Computed values

Sc3Cu2Al [P4/mmm, no. 123]
functional: vdW-DF-cx
density of states within about 0.2 eV of the Fermi level: 0.660 states/eV per atom

Sr4Sb3AsH4 [Cm]
functional: r2SCAN
density: 4.313 g/cm³
mean distance to the nearest neighbour: 2.052 Å
lattice constant a: 9.200 Å
lattice constant b: 9.952 Å
lattice constant c: 7.622 Å
β of the conventional cell: 118.7 °

ZrAlZn [I4mm]
functional: N12
calculated band gap: 0.00 eV

ZrTiMoPd [F-43m, no. 216]
functional: HISS
calculated band gap: 0.00 eV

Na2LiAg2AuC6 [C2, no. 5]
functional: PET-OMat-S+D3(BJ) (machine-learned potential)
bulk modulus: 33 GPa

Mg2Pt4Pd2B [I4/mmm]
functional: PET-OMAD-S (machine-learned potential)
volume: 14.4 Å³/atom

PoO2 [Fm-3m], +1% biaxial strain in the (001) plane
functional: r2SCAN
energy relative to the unstrained cell: 3.325 meV/atom
mean in-plane stress, positive in tension: 3.891 GPa

orthorhombic perovskite lanthanum gallate, +3.6% [100]/[010] shear strain
functional: DD-PBE0
calculated smallest direct gap: 5.910 eV
expt.: unstrained LaGaO3 (orthorhombic perovskite, Pnma): band gap = 4.4 eV

CaAg2SiS3Se [P1]
functional: r2SCAN
mean electron mass: 0.27 m_e

Fr2AsOCl4F [I4mm, no. 107], -0.8% axial strain in the [001] direction
functional: HSE06
lattice constant a: 7.204 Å
lattice constant c: 10.67 Å
density: 4.183 g/cm³
mean distance to the nearest neighbour: 2.422 Å
shortest distance from O to its first shell of neighbours: 1.650 Å
longest distance from O to its first shell of neighbours: 1.650 Å

Ta2V3Mn [R-3m, no. 166], cell parameters taken from Zr2V3Mn
functional: HISS
density of states within about 0.2 eV of the Fermi level: 0.342 states/eV per atom

PbMnF6 [R-3m, no. 166]
functional: PBEsol
elastic constant C44: 22.99 GPa
largest spin moment on one atom: 2.474 μB
Poisson's ratio (Hill average): 0.363
longitudinal speed of sound in a polycrystal: 3.858 km/s
transverse speed of sound in a polycrystal: 1.788 km/s
elastic Debye temperature: 257.4 K

full-Heusler FeCo2Ga, under biaxial strain of +1.6% in the (001) plane
functional: optB86b-vdW
net moment: 1.25 μB/atom
expt.: unstrained FeCo2Ga (Fm-3m): saturation moment per atom = 1.29 μB

Li2NaNbSe4 [I-42m]
functional: PBEsol
density: 4.034 g/cm³
mean distance to the nearest neighbour: 2.554 Å
lattice constant a: 6.656 Å
mean distance from the Li site to its 14 nearest neighbours: 3.374 Å

ScZr4Zn [Cmmm]
functional: r2SCAN
volume: 21.8 Å³/atom

HfTa2VC3 [R3m, no. 160]
functional: HSE06
energy of formation: -0.69 eV/atom

Y2Ni2Cu [Immm]
functional: PBEsol
elastic Debye temperature: 264.2 K

CuAuSn [F-43m]
functional: BLYP
remark: doubtful: it includes the strain energy of another functional's geometry
energy of formation: 0.12 eV/atom

YB2C2 [P4/mbm, no. 127]
functional: MS-B86bl
density of states within about 0.2 eV of the Fermi level: 0.178 states/eV per atom

AgYTe2 [R3m]
functional: rVV10
volume: 35.9 Å³/atom

aluminum niobate (AlNbO4) [Pnc2, no. 30], +1.6% axial strain in the [100] direction
functional: TM
volume: 10.2 Å³/atom

SrGa2B2N [I4/mmm, no. 139], pressurized to 5 GPa
functional: rev-vdW-DF2
density of states within about 0.2 eV of the Fermi level: 0.201 states/eV per atom

Cs5F4Cl [C2/m, no. 12], +3.38% [100]/[010] shear strain
functional: r2SCAN
lowest optical phonon at the zone centre (negative if imaginary): 32.85 cm⁻¹
mean electronic relative permittivity: 2.310
long-wavelength refractive index (mean over directions): 1.520

LaScIn2N4 [C2/m, no. 12]
functional: PET-OMat-S+D3(BJ) (machine-learned potential)
remark: without LO-TO splitting
top optical phonon: 551 cm-1